Simulation summary

| Compound | Symmetry | System | Method | Remark | Result |
|---|---|---|---|---|---|
| IrHf$_{7}$ | I4/mmm | - | DFT-LDA | doubtful: it includes the strain energy of another functional's geometry | ΔE$_{f}$ -0.13 eV per atom |
| In$_{4}$Cu | Pm-3m | - | rev-vdW-DF2 | - | V/N 26.6 Å3/atom |
| scheelite calcium wolframate | - | +2.25% shear, axes [110] and [001] | HISS | - | theoretical band gap 6.70 eV |
| Ti2VMo9 | Immm | - | DFT (PBEsol) | - | N(E) within ~0.4 eV of E$_{F}$ 0.679 states/eV per atom; G$_{H}$ 90.07 GPa; VRH-averaged elastic modulus E 240.7 GPa; maximum phonon frequency at Γ (simulation cell) 301.9 cm-1; mixing energy relative to VMo$_{3}$ and TiMo$_{3}$ in the Fm-3m structure -3.517 meV/atom; ν$_{VRH}$ 0.336 |
| Ni$_{3}$Ta | Fmmm | - | DFT (r2SCAN) | - | unit-cell edge length a 5.091 Å; lattice constant b 5.095 Å; cell parameter along the c axis 7.421 Å; mass per unit volume 12.32 g/cm3; average nearest-neighbor distance 2.546 Å; average bond length from Ta to its 12 closest atoms 2.573 Å |
| YCaS$_{2}$ | R-3m | - | DFT (PBEsol) | - | V/N 21.1 Å3/atom |
| CaSrO$_{2}$ | I4$_{1}$/amd | under uniaxial strain of +1.5% in the [110] direction | WC | - | theoretical band gap 3.33 eV |
| TaH (tantalum monohydride) | Cccm | - | DFT (PBEsol) | - | V/N 10.1 Å3/atom |